Computed values

compound & space group & case & theory & remark & result \\
\hline
cubic ordered Mg$_{0.5}$Zn$_{0.5}$In$_{2}$O$_{4}$ & #216 & uniaxial strain ε = -0.75% along [111] & r2SCAN+rVV10 & - & volume per atom 13 Å³/atom \\
tetragonal yttrium orthoniobate & - & - & HSE06 & doubtful: it includes the strain energy of another functional's geometry & ΔH$_{f}$ -3.4 eV/atom \\
rhombohedral TiMo$_{4}$ & #166 & - & RPA@r2SCAN & - & ΔH$_{f}$ -0.1 eV/atom \\
tetragonal GaAl$_{2}$P$_{2}$Sb & #119 & (001) in-plane biaxial strain of +2% & PET-OMat-S (machine-learned potential) & - & strain energy E$_{s}$ 5.633 meV per atom; avg. in-plane stress (+ = tension) 1.867 GPa \\
orthorhombic Ca$_{3}$SnF$_{2}$ & #63 & (001) in-plane biaxial strain of -0.8% & PBEsol & doubtful & mean electronic dielectric constant ε$_{∞}$ 10.81; isotropically averaged refractive index n(λ → ∞) 3.288 \\
orthorhombic SiSeO & #24 & - & PET-MAD-S 1.6 (machine-learned potential) & - & volume per atom 21 Å³/atom \\
double perovskite Ba2ScTaO6 & Fm-3m & - & r2SCAN & - & ΔH$_{f}$ -3.5 eV/atom \\
W & Pm-3n & +1.2% biaxial strain in the (110) plane & EAM (force field) & - & lowest ω$_{opt}$(Γ) (< 0 if imaginary) 93.27 1/cm \\
orthorhombic ordered Mg$_{0.75}$Hg$_{0.25}$S & #65 & - & HSE06 & doubtful: two programs disagree under PBEsol & lowest ω$_{opt}$(Γ) (< 0 if imaginary) 62.12 1/cm \\
monoclinic VNbW$_{2}$C$_{2}$ & #6 & - & SevenNet-0 (machine-learned potential) & - & ΔH$_{f}$ -0.3 eV/atom \\
trigonal ordered W$_{0.25}$Mo$_{0.75}$S$_{0.25}$Se$_{1.75}$ & #156 & - & M06-SX & - & calculated E$_{g}$^dir 1.417 eV \\
rhombohedral Hf$_{2}$InC (hafnium indium carbide) & #160 & - & vdW-DF-cx & - & density of electronic states g(E) within roughly 0.2 eV on either side of the Fermi level 0.248 states/eV per atom; Fermi-surface average of v$_{F}$ 6.167 10⁵ m/s; relative energy vs. the P63/mmc polymorph 26.28 meV per atom \\
TiGe2 & P6222 & - & WC & - & density of electronic states g(E) within roughly 0.2 eV on either side of the Fermi level 0.471 states/eV per atom \\
orthorhombic Ca$_{2}$ZnO$_{3}$ & #36 & - & rigid-ion Morse (force field) & - & bulk modulus K 98 GPa \\
BaNaMg2In2 & P-3m1 & - & r2SCAN & - & ρ × λ parallel to the c axis 34.72 10⁻¹⁶ Ω m² \\
trigonal KRhTe$_{2}$ & #164 & - & PET-MAD-S 1.6 (machine-learned potential) & - & shear modulus (VRH average) 23.31 GPa; VRH-averaged elastic modulus E 59.51 GPa; elastic stiffness coefficient c$_{11}$ 86.29 GPa; elastic stiffness coefficient c$_{12}$ 34.07 GPa; elastic stiffness coefficient c$_{13}$ 26.08 GPa; elastic stiffness coefficient c$_{33}$ 61.57 GPa \\